stannite Cu2MnSnS4 (I-42m, #121) (+2.25% biaxial strain in the (001) plane, other dimensions held) was studied in PET-OMat-S (machine-learned potential), where its E_strain equals 9.023 meV per atom and its average in-plane stress (σxx + σyy)/2 (tensile > 0) equals 2.961 GPa.